First-principles data

RPBE//rev-vdW-DF2 predicts that NH2N* → NH2* + N* on Ru(10-11) (remark: not checked against measurements) has a reaction energy E_rxn, non-interacting separate adsorbates of -1.68 eV. HSE06-D3(BJ)//r2SCAN+rVV10 gives the reaction [C4H10O3P]* + Mo(CO)6 → [C4H10O3P]Mo(CO)5* + CO at a full inhibitor layer of butylphosphonic acid (bound by BuPO3H2 + OH* → PC4H10O3* + H2O; 3.4 per nm²), less one molecule per cell, on amorphous SiO2 with 4.1 OH/nm² (1.45 nm² cell) (remark: not checked against measurements; one patch of a glass that a learned potential made; the separated products may be too high; the slab has a lower form) an energy of the separated products relative to the separated reactants of 0.04 eV. rev-vdW-DF2 gives C2H2* + O* → CHC* + OH* on Mo(111) (remark: not checked against measurements) a reaction energy E_rxn, non-interacting separate adsorbates of 0.30 eV. r2SCAN+rVV10//rev-vdW-DF2 gives the fragmentation of adsorbed CH3NH into CH3 and NH adspecies on Si-terminated t-MoSi2(112) (remark: not checked against measurements) a reaction energy E_rxn, non-interacting separate adsorbates of -0.92 eV. HSE06-D3(BJ)//r2SCAN+rVV10 with a ωB97M-V cluster correction predicts that the reaction C (second layer) + Ge (top layer) → C (top layer) + Ge (second layer) (direct exchange between the top two layers; the two bonded atoms swap places directly, with no adatom or vacancy to help) on Ge(001)-(2×1):H (2.56 nm² cell) (remark: not checked against measurements) has an energy of the products relative to the reactants of -0.90 eV. r2SCAN+rVV10 gives the reaction Hf-O + CH3OH → Hf-OCH3 + H-O of one molecule with one Hf-O bond in HfO2 in the amorphous state (at one 2.2 Å bond picked as typical, with the attacked Hf bonded to 8 O, and the leaving O to 3 Hf at angles of 103° and 144° to the bond) (remark: this method missed its lab check on reaction energies; a learned potential made the glass; other bonds change too; the search is unsure in glasses with a metal; the attacked bond doesn't fully break) an energy change on reaction, starting from the free gas and the gas-free glass (negative when favoured) of 3.13 eV. rev-vdW-DF2 predicts that the reaction Sc(CH3NC(CH3)NCH2)(Me-amd)* → Sc(Me-amd)* + CH3NC(CH3)NCH2* on Sc/Si-terminated ScSi(010) (axes c < a < b) (Me-amd: N,N'-dimethylacetamidinate) (remark: this method puts whole depositions too far uphill; the program warned about an electronic state) has a reaction energy E_rxn, non-interacting separate adsorbates of 1.68 eV. ωB97M-V//r2SCAN+rVV10 gives the reaction Cl* + Si2H6 → H* + SiH2(SiH3)Cl on Cl-terminated Si(100)-(2×1), one Cl per surface dimer atom (1.18 nm² cell) (remark: not checked against measurements) an E(adsorbed products) − E(separated reactants) of -0.19 eV, an energy of the separated products relative to the separated reactants of 0.00 eV and a desorption energy of the gaseous by-product of 0.19 eV. HSE06-D3(BJ)//r2SCAN+rVV10 gives the reaction H* + H* → H2(g) (recombinative desorption) at two neighbouring top atoms (Ga-H and Ga-H) on H-covered GaN(0001), with one Si atom in the nearest like top site that isn't bonded to the site (H on three top atoms in four, 1.05 nm² cell) (remark: not checked against measurements) a reaction energy with products still adsorbed of 2.09 eV. RPBE//rev-vdW-DF2 predicts that the reaction Ta(NH2)Cl3* → TaCl3* + NH2* on N-terminated ε-TaN(10-11) (remark: this method puts whole depositions too far uphill) has a reaction energy E_rxn, non-interacting separate adsorbates of -0.55 eV. rev-vdW-DF2 on r2SCAN+rVV10 geometries gives the reaction Si-Si + HF → Si-F + H-Si of one molecule with one Si-Si bond in a-Si:H supercell of composition H12Si108 (hydrogen atomic fraction 10%) (at one 2.45 Å bond picked for a low transition state, with the attacked Si bonded to 4 Si, and the leaving Si to 4 Si at angles of 102°, 114° and 118° to the bond) (remark: the same calculation in r2SCAN+rVV10 missed its lab check on reaction energies; a learned potential made the glass; some cells of the glass have a lower form) an energy change on reaction, starting from the free gas and the gas-free glass (negative when favoured) of -0.54 eV. RPBE//rev-vdW-DF2 predicts that H abstraction from adsorbed AlH2(N(CH3)2), giving AlH(N(CH3)2)* + H*, on Al/Ni-terminated NiAl(110) (remark: this method puts whole depositions too far uphill) has a reaction energy E_rxn, non-interacting separate adsorbates of -0.06 eV. RPBE//rev-vdW-DF2 gives the reaction CHC* + O* → C2* + OH* on W(110) (remark: not checked against measurements) a reaction energy E_rxn, non-interacting separate adsorbates of 1.17 eV. optB88-vdW//rev-vdW-DF2 predicts that scission of surface-bound CCCC into surface-bound CCC and a carbon adatom on the Si termination of NbSi2(10-12) (remark: not checked against measurements; the surface itself rearranges) has a reaction energy E_rxn, non-interacting separate adsorbates of 0.36 eV. rev-vdW-DF2//r2SCAN+rVV10 gives the reaction [CHO2]* + MoCl5 → Cl* + [CHO2]MoCl4 at a full inhibitor layer of HCOOH (bound by HCOOH + NH2* → CHO2* + NH3; 4.3 per nm²), less one molecule per cell, on amorphous Si3N4 with 4.3×10¹⁴ cm⁻² NH2 and 4.3×10¹⁴ cm⁻² NH (1.16 nm² cell) (remark: not checked against measurements; its edge-sharing tetrahedra may be unusually reactive; one patch of a glass that a learned potential made; the separated products may be too high; the slab has a lower form) an energy of the separated products relative to the separated reactants of 0.13 eV. rev-vdW-DF2//r2SCAN+rVV10 predicts that the reaction MoO2Cl2 → MoO2Cl* + Cl* at a full inhibitor layer of (dimethylamino)trimethylsilane (bound by SiMe3(NMe2) → SiC5H14N* + ½ H2; 2.0 per nm²) on Co (0001), bare (1.47 nm² cell) (remark: not checked against measurements) has an E(adsorbed products) − E(separated reactants) of -2.69 eV. rev-vdW-DF2//r2SCAN+rVV10 gives the reaction Hf(MeCp)2Me(OMe) → Hf(MeCp)2(OMe)* + Me* (Hf(MeCp)2Me(OMe) = methoxo(methyl)bis(methylcyclopentadienyl)hafnium) on amorphous Al2O3 with 7.2 OH/nm² (2.22 nm² cell) (remark: not checked against measurements; one patch of a glass that a learned potential made; other bonds change too; the slab has a lower form) an E(adsorbed products) − E(separated reactants) of -0.45 eV. RPBE//rev-vdW-DF2 gives dissociation of adsorbed CH into C and H adatoms on the Al-terminated Al3Ti(110) surface (remark: not checked against measurements) a reaction energy E_rxn, non-interacting separate adsorbates of 0.88 eV. rev-vdW-DF2//r2SCAN+rVV10 predicts that the etch step *IrF3 + *F → IrF4(g) (the Ir is an adatom, and takes F from the terrace) on Ir(111) with its terrace covered by 8.8 F per nm² (1.02 nm² cell) (remark: not checked against measurements) has a ΔE_rxn (to adsorbed products) of 0.60 eV and a ΔEr to the lowest-energy adsorbed product found of 0.54 eV. RPBE//rev-vdW-DF2 gives the dissociation of adsorbed Si2H6 into adsorbed SiH3SiH2 and adsorbed H on the Ru/Si-terminated (110) surface of CsCl-type RuSi (remark: not checked against measurements; an adsorbate has partly split; a bond is so stretched that an adsorbate may be little more than its pieces) a reaction energy E_rxn, non-interacting separate adsorbates of 0.14 eV. optB88-vdW//rev-vdW-DF2 gives Si3H8* → SiH3SiH2* + SiH3* on the Si-terminated C49-TiSi2(021) surface (a < c < b) (remark: not checked against measurements; an adsorbate has partly split) a reaction energy E_rxn, non-interacting separate adsorbates of -1.16 eV. RPBE//rev-vdW-DF2 predicts that the reaction SiBr2N(CH3)2* → SiBrN(CH3)2* + Br* on Si-terminated ZrSi2(021) (axes c < a < b) (remark: not checked against measurements) has a reaction energy E_rxn, non-interacting separate adsorbates of -0.79 eV. RPBE//rev-vdW-DF2 gives IrCl3* + H* → IrCl2* + HCl* on the Si-terminated IrSi(011) surface (b < a < c) (remark: this method puts whole depositions too far uphill; a bond is so stretched that an adsorbate may be little more than its pieces) a reaction energy E_rxn, non-interacting separate adsorbates of 0.30 eV. RPBE//rev-vdW-DF2 predicts that Al(C2H5)I* dissociation into AlI* and C2H5* on the Al-terminated θ-CuAl2(001) surface (remark: this method puts whole depositions too far uphill) has a reaction energy E_rxn, non-interacting separate adsorbates of 0.22 eV.